When Hf₄Si₂AsPTe₄ in #121 is calculated with vdW-DF2, the E_form is -0.6 eV atom⁻¹.